Computed values

When gallium vanadate (GaVO4) (space group Cmcm) is calculated with r2SCAN meta-GGA, the mean on site force constant (Ga) is 239 N/m, the mean on site force constant (V) is 794 N/m and the mean on site force constant (O) is 265 N/m.

We ran HSE06 + spin-orbit coupling on hole carriers in Ba3SrY2Sb2O12 (space group R3) and found that its Seebeck coefficient at 600 K (doping 1e+18 per cm³) is 801 μV/K, its Seebeck coefficient at 600 K (doping 1e+19 per cm³) is 603 μV/K, its Seebeck coefficient at 600 K (doping 1e+20 per cm³) is 404 μV/K and its Seebeck coefficient at 600 K (doping 1e+21 per cm³) is 205 μV/K.

We ran r2SCAN + spin-orbit coupling on mobile electrons in Mg2SnSiN4 (space group I-42m) and found that its highest power factor over relaxation time (300 K) is 2.1 ×10¹⁰ W/(m K² s), its highest power factor over relaxation time (600 K) is 5.7 ×10¹⁰ W/(m K² s) and its highest power factor over relaxation time (900 K) is 10 ×10¹⁰ W/(m K² s).

When ZnInAlTe4 (space group I-4) is calculated with r2SCAN+rVV10, the nearest neighbours (Al–Te) is 2.63 Å, the nearest neighbours (Zn–Te) is 2.65 Å and the nearest neighbours (In–Te) is 2.80 Å.